Simulation summary

TaWTe4 in P-6m2, hexagonal
functional: DFT-PBE
electronic DOS in a window of about ±0.2 eV centered on the Fermi energy: 0.529 states/eV per atom

Mg7Hf in Fm-3m
functional: DFT-PBE
electronic DOS in a window of about ±0.2 eV centered on the Fermi energy: 0.894 states/eV per atom

ZrTaSiGe in Pmm2, orthorhombic
functional: AM05
electronic DOS in a window of about ±0.2 eV centered on the Fermi energy: 0.440 states/eV per atom

rutile NbO2
functional: DFT-PBE
electronic DOS in a window of about ±0.2 eV centered on the Fermi energy: 0.489 states/eV per atom

SnTiMoTe6 in Cm, monoclinic, -1% biaxial strain parallel to (001)
functional: rev-vdW-DF2
electronic DOS in a window of about ±0.2 eV centered on the Fermi energy: 0.504 states/eV per atom
elastic strain energy: 1.758 meV atom⁻¹
mean biaxial stress (tension positive): -0.990 GPa

MoReS4 in P-6m2, hexagonal, keeping the MoReSe4 lattice
functional: rev-vdW-DF2
electronic DOS in a window of about ±0.2 eV centered on the Fermi energy: 0.473 states/eV per atom

HfZrNi2Si4 in Pm, monoclinic, +1.5% biaxial strain parallel to (001)
functional: DFT-r2SCAN
electronic DOS in a window of about ±0.2 eV centered on the Fermi energy: 0.286 states/eV per atom

TiNi2In in Fm-3m, +1.5% biaxial strain in the (001) plane, other dimensions held
functional: optB86b-vdW
electronic DOS in a window of about ±0.2 eV centered on the Fermi energy: 0.909 states/eV per atom
average electron speed at the Fermi level: 2.781 10⁵ m/s

Nb2VN3 in P-3m1
functional: DFT (LDA)
electronic DOS in a window of about ±0.2 eV centered on the Fermi energy: 0.602 states/eV per atom

CaRh2 in Fd-3m, cubic, P = 7.5 GPa
functional: DFT-PBEsol
electronic DOS in a window of about ±0.2 eV centered on the Fermi energy: 1.000 states/eV per atom

W5Mo3 in P2, +1.12% shear strain between [001] and [010]
functional: DFT-PBE
electronic DOS in a window of about ±0.2 eV centered on the Fermi energy: 0.507 states/eV per atom
elastic strain energy: 0.857 meV atom⁻¹
τ: 1.504 GPa

rocksalt VC, P = 10 GPa
functional: DFT (LDA)
electronic DOS in a window of about ±0.2 eV centered on the Fermi energy: 0.511 states/eV per atom
average electron speed at the Fermi level: 5.021 10⁵ m/s